## Ba2NbIrO6 (Fm-3m), potassium dopant on a barium site (KBa), 1 in every 8 substituted
SOGGA11-X results
computed occupied-unoccupied gap: 0.000 eV
highest spin moment of any atom: 0.159 Bohr magnetons

## ordered SnS0.2Se0.8 (100) (I4/mmm), thickness t = 8.4 Å
DFT-HSE06 results
computed minimum direct band gap: 1.352 eV